Within r2SCAN+rVV10, the (10-14) TlGdTe2 surface in R-3m, no. 166 (top layer Te, then TlGd) is found to have a surface energy of 0.43 J/m².
Within r2SCAN+U, the (102) Ca2FeO3Cl surface in P4/nmm, no. 129 (top layer O, then Fe, Ca, O and O) is found to have a surface energy of 0.82 J/m².
Within r2SCAN, the (101) Mn3Co4Ga surface in I4/mmm, no. 139 (top layer a half-occupied layer of Ga, then Co) is found to have a surface energy of 2.46 J/m².
the (100) BaSnGeO5 surface in C2/c, no. 15 (top layer O, then O and BaSnGeO) was studied in r2SCAN, where its surface energy equals 0.49 J/m².
Within r2SCAN, the (001) Ba6Mg7F26 surface in Immm, no. 71 (top layer Mg, then 4 F and 3 Ba) is found to have a surface energy of 0.69 J/m².
Within r2SCAN, the (110) surface of B2 TiCo in Pm-3m (ending in TiCo over TiCo) is found to have a surface energy of 2.30 J/m².
the (103) Ba3PtS2 surface in Immm, no. 71 (top layer Ba3PtS2, then Ba3PtS2) was studied in r2SCAN+rVV10, where its surface energy equals 0.48 J/m².
Within r2SCAN, the (110) Sc3IrZn2 surface in Cmmm, no. 65 (top layer a half-occupied layer of Sc, then Zn, Sc and Ir) is found to have a surface energy of 1.53 J/m².
Within r2SCAN, the (100) surface of LaTiAsO2 in Cmcm (ending in LaTiAsO2 over LaTiAsO2) is found to have a surface energy of 1.00 J/m².
Within r2SCAN, the (131) ScZr5N6 surface in C2/m, no. 12 (top layer ScZr5N6, then ScZr5N6) is found to have a surface energy of 1.59 J/m².
The (10-17) surface of LaAgTeS in R-3m (ending in Ag over La) was studied in r2SCAN+rVV10, where its surface energy equals 0.58 J/m².
Within r2SCAN, the (101) surface of Al2GeS in I-42d (ending in half a plane of Al over S, Al and Ge) is found to have a surface energy of 1.00 J/m².
Within r2SCAN+rVV10, the (010) AsS2 surface in P-1, no. 2 (top layer S, then S and As) is found to have a surface energy of 0.12 J/m².
the (100) LaPt3Ga4 surface in P4/mmm, no. 123 (top layer a half-occupied layer of Pt2Ga2, then LaPtGa2) was studied in r2SCAN, where its surface energy equals 1.27 J/m².
the (001) YPdSn surface in Pnma, no. 62 (top layer Y, then PdSn) was studied in r2SCAN, where its surface energy equals 1.46 J/m².
the (101) La2Rh3Sn5 surface in Ibam, no. 72 (top layer Rh, then Sn) was studied in r2SCAN, where its surface energy equals 0.92 J/m².
The (112) surface of Pd3S in Cmcm (ending in Pd over S, Pd and 2 Pd) was studied in r2SCAN, where its surface energy equals 1.02 J/m².
the (101) Cu2O surface in Imma, no. 74 (top layer a half-occupied layer of Cu, then Cu3O2) was studied in r2SCAN, where its surface energy equals 0.43 J/m².
Within r2SCAN, the (210) surface of Ag2CdGeS4 in Pna21 (ending in Ag over AgS) is found to have a surface energy of 0.27 J/m².
Within r2SCAN, the (10-11) NdAu3Al7 surface in R-3c, no. 167 (top layer a half-occupied layer of AuAl, then Al, Al, AuAl and Nd) is found to have a surface energy of 1.41 J/m².
Within r2SCAN, the (100) surface of rock-salt BaO in Fm-3m (ending in BaO over BaO) is found to have a surface energy of 0.40 J/m².
the (010) Ca2P2Se6 surface in P21/c, no. 14 (top layer Se, then Se and CaP) was studied in r2SCAN, where its surface energy equals 0.30 J/m².
The (010) surface of LaTe3 in Cmcm (ending in 2 Te over La) was studied in r2SCAN+rVV10, where its surface energy equals 0.18 J/m².
Within r2SCAN, the (010) SrCaSn2O6 surface in Pmn21, no. 31 (top layer 2 O, then Ca) is found to have a surface energy of 1.44 J/m².